LDA (VWN) gives Zn3Ru6VNb2 (Immm) (remark: doubtful: it includes the strain energy of another functional's geometry) an energy of mixing from NbRu2Zn and VRu2Zn in the Fm-3m structure of 3.307 meV/atom.